Simulation summary

According to r²SCAN+rVV10, the band of the Si-Si stretch of SiH2 bonded to C and Si (mixed with the motion of the slab's own bonds; one mode per cell) at the reacting site after the step SiH3CH3(g) → SiH2CH3* + H* (at the two atoms of one dimer (bare Si and bare Si)) on clean Si(001)-2×1 (2.4 nm² cell) (remark: not checked against measurements; the product may have lower forms) has an infrared intensity (per cell, field normal to the surface) of 0.5 km/mol.